DFT results

Task: estimate the vdW-DF3-opt2 result for Pt substituting for Ti in anatase TiO2 (space group I41/amd) (1 in 10).
Answer: ΔE_sub 8.99 eV

Q: What does PBEsol give for tantalum substituting for hafnium in tetragonal HfNi6Sb (space group No. 123) (1 in 4)?
A: The density of states N(E) averaged over approximately EF ± 0.4 eV is 0.564 states/eV per atom.

Task: estimate the PBEsol result for neutral interstitial arsenic in trigonal In5GaP4As2 (space group No. 156) (36-atom cell) (remark: doubtful).
Answer: total magnetic moment per cell 0.333 Bohr magnetons and maximum atom-resolved spin moment 0.046 Bohr magnetons

Q: What does PBEsol give for aluminum substituting for boron in FeB-type titanium monoboride (1 in 16)?
A: The ΔE_sub is 3.06 eV.

Q: What does M11 give for B7P2As3Sb2 (space group R3m)?
A: The calculated largest gap near EF is 4.708 eV and the calculated ε(lowest unoccupied) − ε(highest occupied) is 4.708 eV.

Q: What does HISS give for YGa5Al (space group P4/mmm)?
A: The density of states N(E) averaged over approximately EF ± 0.4 eV is 0.315 states/eV per atom.

Task: estimate the PBEsol result for an orthorhombic ScAgSe2(010) slab (space group No. 19) (9.8 Å film).
Answer: γ_surf 0.51 J m-2

Task: estimate the r²SCAN+SOC result for the (010) surface of TaNb2W2Mo (space group Amm2) (9.0 Å film).
Answer: γ_surf 2.88 J m-2